When rhenium impurity atoms dissolved in hafnium metal (space group P6₃/mmc) is calculated with optB86b-vdW on r²SCAN geometries (remark: the same calculation in r2SCAN missed its lab check on differences between solutes), the equilibrium E_a for diffusion via vacancies, from the ground-state site is 3.06 eV.